Crystal, Symmetry, Functional, Remark, Result
SrGaGe2, P-3m1, r2SCAN meta-GGA, -, absorption cross section per unit volume of a small sphere in water from 400 to 700 nm 8.2 μm²/μm³; absorption cross section per unit volume of a small sphere in water from 700 to 1350 nm 2.0 μm²/μm³
Cu3Ag2Al8, "Cmmm, orthorhombic", r2SCAN meta-GGA, -, minimum copper–aluminum bond distance d_min 2.51 angstrom; minimum silver–aluminum bond distance d_min 2.56 angstrom
SrCu2GaF8, P-1, r2SCAN meta-GGA, "metallic, and in good metals electrons carry most of the heat", Pugh's ratio B/G 2.63; vl 3.93 km s⁻¹; sound velocity vT (shear mode) 1.97 km s⁻¹; average sound velocity 2.21 km s⁻¹; Debye temperature θD 278 K; minimal lattice thermal conductivity (k_min) 0.78 W/m-K
KCoFe2Br8, "P1, triclinic", HSE06 hybrid DFT, -, calculated direct gap Eg^dir 1.46 eV